Computed values

crystal & symmetry & case & theory & remark & result \\
\hline
Zn2GaPN4 & Pmn2_1, no. 31 & - & PBEsol & - & formation enthalpy -0.53 eV atom⁻¹ \\
Cs3K2AuAs2 & R-3m, no. 166 & - & HISS & doubtful & mh* (harmonic average over directions) 1.082 mₑ \\
SrCaAuSi3 & Fmmm, no. 69 & - & AM05 & - & DOS within ~0.4 eV of EF 0.230 states/eV per atom \\
ZrTa2Nb3 & P4/mmm, no. 123 & - & r²SCAN+SOC & doubtful: it includes the strain energy of another functional's geometry & formation enthalpy 0.05 eV atom⁻¹ \\
NaPSe3 & P-1, no. 2 & - & HSEsol & - & calculated band-gap energy 1.80 eV \\
Hf4In2BN & P-3m1, no. 164 & aluminum substituting for boron (Al_{B}), sublattice concentration 1/4 & r²SCAN+SOC & - & DOS within ~0.4 eV of EF 0.417 states/eV per atom \\
Sc3Rh & Pnma, no. 62 & - & PBEsol & - & wavenumber of the lowest-lying optical phonon at the Brillouin zone centre (negative if imaginary) -30.67 cm-1 \\
V2AlC MAX phase & P63/mmc & Sb substituting for Al, 1 in 8 & r2SCAN & - & unit-cell parameter a 2.909 Å; lattice parameter c 13.07 Å; avg. dopant–NN distance (12 neighbors) 2.829 Å; relative change in volume per atom 1.474 % \\
B2 CoGa & Pm-3m & - & PBEsol+DMFT & - & largest long-lived d-shell local moment in the paramagnetic state 0.216 μB; max. instantaneous d moment 1.371 μB \\
Ni5GeSi & P4/mmm, no. 123 & - & AM05 & - & DOS within ~0.4 eV of EF 0.457 states/eV per atom \\
CoNiCu4 (11-20) surface & P3m1, no. 156 & slab thickness = 6.2 Å & PBEsol & - & surface energy σ 2.20 J/m² \\
InMnTiS3 & Cmcm, no. 63 & - & PBEsol+DMFT & not the ground state & largest long-lived d-shell local moment in the paramagnetic state 3.055 μB; max. instantaneous d moment 3.342 μB \\
In2Al5P2As5 & R3m, no. 160 & sulfur substituting for phosphorus (S_{P}) (next to 1 Al and 3 In), dopant: S, 12.5% & r2SCAN & - & unit-cell parameter a 4.059 Å; lattice parameter c 69.69 Å; avg. dopant–NN distance (4 neighbors) 2.557 Å; relative change in volume per atom -0.053 % \\
ZrTiSe4 & P2/m, no. 10 & - & r²SCAN+D3(BJ) & - & volumetric mass density 5.319 g/cc; mean distance to the closest neighbouring atom 2.590 Å; average distance from Ti to its 6 nearest neighbors 2.575 Å; average distance from Zr to its 6 nearest neighbors 2.668 Å \\
Hg3S2F2 & I213 & - & LDA & - & calculated width of the largest electronic gap close to EF 1.901 eV; calculated HOMO-LUMO gap 1.901 eV \\
Sr3Bi2O (110) surface & Cmcm, no. 63 & slab thickness = 7.5 Å & PBEsol & doubtful & DOS within ~0.2 eV of EF 0.295 states/eV per atom \\
LaY4Cu5 & P4/mmm, no. 123 & - & r2SCAN & - & DOS within ~0.4 eV of EF 0.692 states/eV per atom \\
Ba3In4Ge2 & C2/m & neutral In vacancy (next to 1 Ge and 2 In), 27-atom cell, from the pure elements & MACE-MPA-0 (machine-learned potential) & - & defect formation enthalpy ΔHf 0.88 eV \\
In3GaPAs3 & Cm & (010) surface, 4.2 Å film & r2SCAN & - & E_vac − E_VBM 5.44 eV \\
Ca5Ga2N4 & P21/c & Mg substituting for Ca (site 3 of 3), 1 in 20 & PBEsol & - & ΔE_sub 0.86 eV \\
Li6TaNb4VCo6Al6 & P1, no. 1 & - & r²SCAN+rVV10 & - & excess enthalpy over a mechanical mixture of Cc Li3TaNb2Co3Al3 and Cc Li3Nb2VCo3Al3 1.058 meV/atom \\
Y3AsS2 (100) surface & Immm, no. 71 & slab thickness = 7.9 Å & rev-vdW-DF2 & - & DOS within ~0.2 eV of EF 0.538 states/eV per atom \\
Ca2Ni (001) surface & Cmcm, no. 63 & slab thickness = 6.0 Å & HSE06 & - & DOS within ~0.2 eV of EF 0.484 states/eV per atom \\
Ca9Mg9Pd16Au2Si18 & C2/m, no. 12 & dopants on mutually distant sites & r2SCAN & - & DOS within ~0.4 eV of EF 0.389 states/eV per atom \\